With r2SCAN+D3(BJ), we obtain for HfBr4 [#13] a mean nearest-neighbour (NN) distance of hafnium for a coordination number of 6 of 2.624 angstrom.
Calculations on the (10-10) surface of NbC [P63/mmc] (10.8 Å film) with DFT (PBE) yield a DOS near EF (about ±0.2 eV) of 0.502 states/eV per atom.
Calculations on CoNiSi2(100) surface [#4] (4.4 Å film) with DFT (PBE) (remark: doubtful: it includes the strain energy of another functional's geometry) yield a surface energy per unit area of 1.27 J m⁻².
Calculations on a neutral Al-on-Ga antisite (site 1 of 2) in GaAlN2 [P3m1] (32-atom cell) with DFT (PBE) yield an average displacement of first-nearest-neighbor atoms away from the defect site of -0.049 angstrom and a largest displacement magnitude among host-lattice atoms of 0.062 angstrom.
Calculations on Sc2Ge2Se5 [#164] with DFT-LDA yield a mean atomic volume of 22.2 A^3/atom.
With HSE06@PBE, we obtain for AlBN2(010) surface [#26] (5.0 Å film) a CBM depth below vacuum of 2.91 eV.
With EAM (force field), we obtain for Co2Ni3Cu2 [R3m] a mean atomic volume of 11.2 A^3/atom.
Calculations on BaSrTi2O6 [#160] with DFT (PBE) yield a theoretical largest spacing between adjacent energy levels near the Fermi level of 2.155 eV and a theoretical HOMO-LUMO energy gap ΔEHL of 2.155 eV. Experiment gives Ba0.5Sr0.5TiO3 (alloy, Pm-3m) an optical gap of 3.05 eV (film, spin-coated at 5500 rpm on Si, annealed at 850 C, Tauc plot from reflectance).
With PET-OMat-S (machine-learned potential), we obtain for CdMg2Zn2Te5 [#6] an isotropic aggregate VS of 1.820 km s⁻¹ and a θD^el of 189.3 K.
Calculations on CoPtNi [P3m1] with DFT (PBEsol) yield a lowest optical-branch frequency at the BZ center (negative for an imaginary mode) of 92.55 cm⁻¹.
Calculations on InScAl2O6 [P21/c] with r2SCAN meta-GGA yield an E_f of -2.87 eV atom⁻¹.
Calculations on body-centered cubic K with vdW-DF2 yield a DOS near EF (about ±0.2 eV) of 0.686 states/eV per atom and a ⟨vF⟩ of 8.581 10⁵ m/s.
With DFT-LDA, we obtain for the neutral hydrogen interstitial (H_i) in ZrN [#194] (under +0.8% of biaxial strain in the (0001) plane, 36-atom cell) a DOS near EF (about ±0.4 eV) of 0.244 states/eV per atom.
Calculations on LiBiSeTe(100) surface [#31] (8.9 Å film) with rev-vdW-DF2 yield an E_vac − E_VBM of 5.00 eV.
With DFT (PBEsol), we obtain for In2GaAl3P6 [#8] a directionally averaged hole effective mass (harmonic mean) of 0.257 mₑ, a polycrystalline shear modulus in the Voigt-Reuss-Hill approximation of 41.38 GPa, a VRH Young's modulus of 105.7 GPa, a maximum zone-centre vibrational frequency of the computational cell of 419.8 cm⁻¹, an alloy formation enthalpy from the R3m parent compounds GaAlP2 and InAlP2 of -1.987 meV atom⁻¹ and a polycrystalline Poisson's ratio ν (Hill average) of 0.278.
Calculations on CsK3Cl4(11-20) surface [#166] (9.2 Å film) with PET-OMat-S (machine-learned potential) yield a surface energy per unit area of 0.21 J m⁻².
Calculations on the (11-20) surface of GaAl2PAs2 [P3m1] (7.9 Å film) with DFT-LDA yield a theoretical band-gap energy of 1.09 eV.
Calculations on beta-Si3N4(0001) surface [#176] (7.3 Å film) with RPBE (remark: doubtful: it includes the strain energy of another functional's geometry) yield a surface energy per unit area of 2.64 J m⁻². As measured, Si3N4 (phase not stated) has a mean surface energy of 1.8 J/m² (clean powder surface).
Calculations on Cl substituting for O (1-fold site) in CoSO4 [Cmcm] (1 in 24) with DFT (PBE) yield a cell parameter a of 5.510 angstrom, a unit-cell edge length b of 8.054 angstrom, a unit-cell parameter c of 6.837 angstrom, a ⟨dNN⟩ at the dopant site of 2.343 angstrom and a ΔV_atom/V_atom of 8.428 %.
Calculations on theta-TaN(11-20) surface [#187] (8.9 Å film) with DFT (PBE) yield a work function of 4.45 eV. Experimentally, TaN (phase not stated) has a work function of 4.3 eV (film, approximate, gate metal).
With r2SCAN+D3(BJ)-ATM, we obtain for beta-TaNO(010) surface [#14] (7.6 Å film) a CBM depth below vacuum of 2.26 eV.
With DFT (PBEsol), we obtain for a (110) slab of Pt2CdZn (about 8 Å thick, with Ag for the outermost Cd) a work function of 4.97 eV.
Calculations on rock-salt BaS(001) surface (9.6 Å film) with PBE+D3(BJ) yield a theoretical Eg^dir of 2.120 eV. As measured, bulk BaS (NaCl type, Fm-3m) has a smallest direct gap of 3.94 eV (single crystal, 2 K, direct gap at X point).
With r2SCAN meta-GGA, we obtain for a zinc dopant on an aluminum site (Zn_Al) in C54 RuAl2 (1 in 16) a cell parameter a of 4.689 angstrom, a unit-cell edge length b of 7.962 angstrom, a unit-cell parameter c of 8.820 angstrom, a ⟨d⟩ from the doped site to its 10 NNs of 2.639 angstrom and a ΔV_atom/V_atom of -0.079 %.
With DFT (PBE), we obtain for Si2C(100) surface [#44] (9.7 Å film) an average nearest-neighbour interatomic distance of 1.950 angstrom, a vertical distance between the film's topmost and bottommost nuclei of 9.314 angstrom and a shortest interatomic distance of 1.805 angstrom.
Calculations on Pb5S2Se2Te(100) surface [#107] (6.5 Å film) with DFT (PBEsol) yield a surface energy per unit area of 0.47 J m⁻².
Calculations on V2MoWO8 [#1] with MACE-MPA-0 (machine-learned potential) yield a θD^el of 503.6 K.
Calculations on Pd2Au3Ag(100) surface [#12] (9.3 Å film) with DFT-LDA (remark: doubtful) yield a work function of 5.56 eV.
With PET-OMat-S (machine-learned potential), we obtain for Ga3Al2P3As2 [#160] (remark: without LO-TO splitting) an ω_max(Γ) of 435 cm⁻¹.
Calculations on a sheet of MnPtSe4 with DFT-LDA (remark: doubtful: it includes the strain energy of another functional's geometry) yield an E_f of -0.24 eV atom⁻¹.
With r2SCAN meta-GGA, we obtain for the (100) surface of SrCaTi2O6 [I-42m] (5.5 Å film) an E_vac − E_VBM of 5.83 eV.
Calculations on Mg substituting for Cu in chalcopyrite CuGaSe2 [I-42d] (12.5% Mg) with PBE+D3(BJ) yield a theoretical HOMO-LUMO energy gap ΔEHL of 0.000 eV.